First-principles data

gamma-indium monoselenide, Zn interstitial; r2SCAN+rVV10 (remark: the spin is unsure; a lower state may be missing); unpaired electron number in the q = +2 state: 0.0; unpaired electron number in the q = +1 state: 1; unpaired electron number in the q = 0 state: 0.0; Zn site-projected magnetic moment inside the PAW augmentation sphere, defect charge +1: 0.20 μB
gaseous In(NMe2)2⁺, singlet, cation of: bis(dimethylamido)indium; PBE0-D3(BJ)//ωB97X-D3(BJ) (remark: a ground state's spin is unsure); electronic energy difference (triplet minus singlet): 0.04 eV
Lu-substituted GaN in the layered hexagonal phase, kept flat, with Lu at 16.7% cation-site occupancy, on a wurtzite-phase (0001) template at +1% epitaxial strain, single quasirandom Ga40Lu8N48 supercell; r2SCAN+rVV10 (remark: not checked against measurements); relative energy with respect to the wurtzite film: 405.5 meV per formula unit
an isolated pair of neutral Nb and Re atoms, lowest electronic state found, relative to the separate atoms; scalar-relativistic MP2 (remark: not checked against measurements); interaction energy at a separation of 0.4 Å: 7079.0 eV; interaction energy at a separation of 0.45 Å: 4955.9 eV; interaction energy at a separation of 0.5 Å: 3488.6 eV; interaction energy at a separation of 0.6 Å: 1845.7 eV; interaction energy at a separation of 0.7 Å: 1053.6 eV; interaction energy at a separation of 0.8 Å: 619.0 eV
thermal ALD of RhSi on Si-terminated MnP-type RhSi(011) (axes b < a < c) from RhF6, then SiH4, doses: 10 Pa for 2 s then 100 Pa for 10 s, with 5 s purges; a mean-field microkinetic model on r2SCAN+rVV10//rev-vdW-DF2 (worse than guessing on published processes) (remark: this model missed its lab check; some by-products' volatility is assumed; saturation is unsure, as dense layers rebuild the surface; self-limited growth, off the film's composition); net areal density of Rh atoms added per cycle at 100 °C: 4.3 atoms/nm²; net areal density of Si atoms added per cycle at 100 °C: 0.45 atoms/nm²
In-Ga-Zn oxide (amorphous, 1:1:4 metal atomic ratio), O atom (bonded to 4 Zn; to 1 In and 3 Zn without the defect; 2.78 Å from the defect) at interstitial H (charge -1; as a hydroxyl; nearest metals Zn at 2.2 Å, Zn at 2.7 Å, In at 2.7 Å, Zn at 2.7 Å and Zn at 2.8 Å); DFT (r2SCAN) (remark: such values missed their lab check; a learned potential made the glass; it may ionize in a larger cell; metals trap two of the electrons, and in HSE06 such forms are almost never as stable as charge +1); nuclear quadrupole coupling constant C_Q of ¹⁷O: -2.11 MHz; electric-field-gradient (EFG) asymmetry η: 0.71
freestanding (100)-oriented antipolar Pbca HfO2 thin film with a thickness of 6 cation layers, hkl in the 10.0 × 5.2 × 5.0 Å cell setting, NH-for-O substitution at 2 per 26 Å² on each face; r2SCAN+rVV10 (remark: not checked against measurements; sensitive to the arrangement of H; the k-mesh can miss a band edge); mean ionization potential (IP) of the top and bottom surfaces: 5.59 eV; electron affinity averaged over both surfaces: 1.90 eV; calculated energy band gap (counting any surface states): 3.7 eV
gaseous MeCHO, name: acetaldehyde; binary-encounter-Bethe (BEB) theory on Hartree-Fock orbitals with an ωB97M-V threshold (remark: not checked against measurements); energy of the electron-impact ionisation cross-section maximum: 86 eV